Computed values

| crystal | space group | functional | ρλ figure of merit along the worst transport axis [×10⁻¹⁶ Ω m²] | current spin polarisation P [%] |
|---|---|---|---|---|
| La2CoP | Amm2 | r2SCAN | 85.7 | -10 |